Calculated properties

Crystal; Symmetry; Functional; Bulk modulus K [GPa]
Mo3GaZn2O8; P4_32_12; r2SCAN+U; 170